CoNi2Ga (P4/mmm)
functional: PBEsol
magnetization M: 0.5 μB per atom

orthorhombic RbAgH$_2$Br$_4$ (010) surface (#23), d$_{slab}$ = 12.1 Å
functional: LDA
VBM depth below vacuum: 6.1 eV

hexagonal Sc$_3$RuGa$_2$Al$_3$ (#189)
functional: HSEsol
D(E) averaged from about 0.2 eV below to about 0.2 eV above E$_F$: 0.399 states/eV per atom

tetragonal RuZnSn$_4$ (#140), substitutional Mn on the Ru site (Mn$_{\mathrm{Ru}}$), substituted fraction x = 1/4
functional: HSE06
remark: doubtful: the k-mesh, or the interpolation on it, may be too coarse
D(E) averaged from about 0.4 eV below to about 0.4 eV above E$_F$: 0.134 states/eV per atom